DFT results

Within r²SCAN+rVV10, for its lowest face, Ba4Zn in I4/mmm is found to have a surface formation energy per unit area of 0.36 J m⁻² and a workfunction ϕ of 2.58 eV.
Within r²SCAN, for its lowest face, Cr23C6-type Fe23B6 in Fm-3m is found to have a surface formation energy per unit area of 2.40 J m⁻² and a workfunction ϕ of 4.08 eV.
Within r²SCAN, for its lowest face, rock-salt NbC in Fm-3m is found to have a surface formation energy per unit area of 1.54 J m⁻² and a workfunction ϕ of 3.65 eV. Experiment gives NbC (Fm-3m) a work function of 4.02 eV (298 K).
KCdGeAs2 in P-1 was studied in r²SCAN+rVV10, for its lowest face, where its surface formation energy per unit area equals 0.37 J m⁻² and its ionisation potential (IP) of the facet equals 2.71 eV.
Ba2V5O9 in P4/mmm was studied in PBEsol, for its lowest face, where its surface formation energy per unit area equals 1.02 J m⁻² and its workfunction ϕ equals 2.53 eV.
Within r²SCAN+rVV10, for its lowest face, Sc8C3OS4 in R-3m is found to have a surface formation energy per unit area of 1.15 J m⁻² and a workfunction ϕ of 2.94 eV.
ScNiAl2 in Cmcm was studied in r²SCAN, for its lowest face, where its surface formation energy per unit area equals 1.64 J m⁻² and its workfunction ϕ equals 3.20 eV.
ScPt8 in I4/mmm was studied in r²SCAN, for its lowest face, where its surface formation energy per unit area equals 1.74 J m⁻² and its workfunction ϕ equals 5.22 eV.